Computed values

1. FePd₂Cu in P4/mmm, tetragonal: r²SCAN unit-cell parameter a 2.766 Å, c-axis lattice parameter 7.066 Å, density ρ 10.20 g/cm3, mean nearest-neighbor separation 2.633 Å
2. In₂SSe₂ in Cc, monoclinic: PET-OMAD-S+D3(BJ) (machine-learned potential) enthalpy of formation -0.5 eV per atom
3. Y₂PdAg in P4/mmm, tetragonal, under biaxial strain of +2% in the (110) plane, other dimensions fixed: GGA-PBEsol lowest optical phonon frequency at Γ (imaginary shown as negative) 72.22 cm^-1
4. LaScNi₂Sn₂ in P3̄m1, trigonal, at 1 GPa: PET-OMAD-S (machine-learned potential) mean atomic volume 20 Å^3/atom
5. WCo₃Al₂ in P4/mmm, tetragonal: PET-OMat-S (machine-learned potential) (remark: without LO-TO splitting) maximum zone-center phonon frequency (no LO-TO splitting) 377 cm^-1
6. Ca2PdZn3 in R-3m: r²SCAN mean atomic volume 19 Å^3/atom
7. Sr3GaO in Pm-3m: GGA-PBEsol bulk modulus B 43 GPa
8. Ti3In in P4/mmm: LAK (remark: doubtful: it includes the strain energy of another functional's geometry) enthalpy of formation -0.1 eV per atom
9. MgHg₅Se₄Te₂ in P3m1, trigonal, ε_biax = -1% in the (0001) plane: DFT-LDA strain energy 1.623 meV/atom, average of the two in-plane principal stresses (tension taken as positive) -0.843 GPa
10. InGaBAlAs₄ in Pm, monoclinic: mTASK orientationally averaged effective hole mass (harmonic average) 0.125 mₑ
11. In₂GaAlAs₃P in Cm, monoclinic, ε_biax = +2% in the (001) plane: GGA-PBEsol lowest optical phonon frequency at Γ (imaginary shown as negative) 51.71 cm^-1
12. Mg₅S₃Se₂ in Cm, monoclinic, under biaxial strain of +2.4% in the (001) plane, other dimensions fixed: r²SCAN lowest optical phonon frequency at Γ (imaginary shown as negative) 75.39 cm^-1, mean high-frequency relative permittivity 3.959, mean long-wavelength refractive index 1.990